DFT results

* glassy Si–B–N–H (10 at.% Si, 52 at.% B, 21 at.% N and 17 at.% H, 1.729 g/cc): r2SCAN+rVV10 (remark: a learned potential made the glass) Young's modulus 101 GPa, mean coordination 4.13, mean bond length 1.728 Å, formation energy -0.262 eV/atom, pressure -2.4 GPa